Task: estimate the r2SCAN+rVV10 result for ordered W0.5Mo0.5Se2 in P-6m2.
Answer: formation energy -0.68 eV/atom

Q: What does r2SCAN+rVV10 give for BiSb in F-43m (remark: doubtful: it includes the strain energy of another functional's geometry)?
A: The formation energy is 0.34 eV/atom.

Task: estimate the PBEsol result for TiSi2O6 in C2.
Answer: formation energy -2.91 eV/atom

Q: What does PBE give for a 2D sheet of Bi2Se3 (bismuth(III) selenide)?
A: The formation energy is -0.39 eV/atom.

Q: What does rev-vdW-DF2 give for HfPtS4 in P2/m?
A: The formation energy is -1.09 eV/atom.

Q: What does MS2 give for TiTaNb2Ru4 in Amm2 (remark: doubtful: it includes the strain energy of another functional's geometry)?
A: The formation energy is -0.36 eV/atom.

Q: What does PBE+SOC give for TaMo2N3 in P-6m2?
A: The formation energy is -0.56 eV/atom.

Task: estimate the PBE+D3(BJ) result for NbMoS2Se2 in P3m1.
Answer: formation energy -0.92 eV/atom

Task: estimate the vdW-DF-C09 result for Ti3CrN4 in Pm-3m.
Answer: formation energy -1.95 eV/atom

Q: What does optB88-vdW give for B6P5As in Cm?
A: The formation energy is -0.39 eV/atom.

Task: estimate the LDA result for ordered Rb3In0.5Al0.5O3 in Cm (remark: doubtful: it includes the strain energy of another functional's geometry).
Answer: formation energy -1.88 eV/atom

Q: What does PBEsol give for Ga2B2AsSb3 in Pm?
A: The formation energy is 0.33 eV/atom.